DFT results

| crystal | space group | method | electrons per atom (filled shells, As 4p) | band centre from the Fermi level (filled shells, As 4p) [eV] |
|---|---|---|---|---|
| magnesium cobalt iridium arsenide (Mg2CoIrAs2) | Ibam | r2SCAN | 4.2 | -4.49 |